When the reaction CHCHCHCCHCHO* → CHCHCHCCHCO* + H* on Ir(111) is calculated with optB88-vdW//rev-vdW-DF2 (remark: the same calculation in rev-vdW-DF2 missed its lab check), the activation barrier from the adsorbed reactant is 0.28 eV.
When the reaction Ru(cyclo[CCHCHCHCHCH])(tmm)* → Ru(tmm)* + cyclo[CCHCHCHCHCH]* on Ru(0001) (tmm: trimethylenemethane) is calculated with RPBE//rev-vdW-DF2, the activation barrier from the adsorbed reactant is 0.79 eV.
When splitting of chemisorbed CH3OH into adsorbed CH3O and a hydrogen adatom on Si-terminated CoSi2(111) is calculated with optB88-vdW//rev-vdW-DF2 (remark: the same calculation in rev-vdW-DF2 missed its lab check), the activation barrier from the adsorbed reactant is 0.35 eV and the energy of the transition state relative to the gas-phase reactant is -0.21 eV.
When *C2H5 → *CH3 + *CH2 on β-Mo2N(001) (Mo/N-terminated) is calculated with optB88-vdW//rev-vdW-DF2 (remark: the same calculation in rev-vdW-DF2 missed its lab check), the activation barrier from the adsorbed reactant is 1.15 eV.
When the reaction cyclo[C(CH2CH3)CHCH(O)CHCHCH]* → cyclo[C(CHCH3)CHCH(O)CHCHCH]* + H* on Mo(111) is calculated with optB88-vdW//rev-vdW-DF2 (remark: the same calculation in rev-vdW-DF2 missed its lab check), the activation barrier from the adsorbed reactant is 0.19 eV.
When SiCl2N(CH3)2* → SiClN(CH3)2* + Cl* on the Si/Ti-terminated C54-TiSi2(131) surface (lattice parameters a < b < c) is calculated with r²SCAN+rVV10//rev-vdW-DF2 (remark: the same calculation in rev-vdW-DF2 missed its lab check; a reactant or product has no intact minimum), the activation barrier from the adsorbed reactant is 0.06 eV.
When the reaction CHCHCHCH* → CHCHCH* + CH* on N/Ti-terminated TiN(100) is calculated with r²SCAN+rVV10//rev-vdW-DF2 (remark: the same calculation in rev-vdW-DF2 missed its lab check), the activation barrier from the adsorbed reactant is 1.97 eV.
When the reaction CHCCHCHCCHO* → CHCCHCHC* + HCO* on W(110) is calculated with rev-vdW-DF2 (remark: this method missed its lab check), the activation barrier from the adsorbed reactant is 0.82 eV.
When COOH* → CO2* + H* on the Ni/Si-terminated NiSi(010) surface (lattice parameters b < a < c) is calculated with r²SCAN+rVV10//rev-vdW-DF2 (remark: the same calculation in rev-vdW-DF2 missed its lab check), the activation barrier from the adsorbed reactant is 0.55 eV.
When the reaction cyclo[CH2CH2CHCHCH2CHCHCH]* → cyclo[CH2CHCHCHCH2CHCHCH]* + H* on Rh(111) is calculated with rev-vdW-DF2 (remark: this method missed its lab check), the activation barrier from the adsorbed reactant is 0.40 eV.